First-principles data

Calculations on substitutional Se (Se_{Ge}) in diamond-cubic Ge (total magnetic moment 0 μB for q = +2 and 1 μB for q = +1) with DFT (r2SCAN) yield a total mass-weighted distortion ΔQ (+2/+1) of 0.62 amu^½ Å and a largest atomic displacement between the +2 and +1 charge states of 0.01 Å.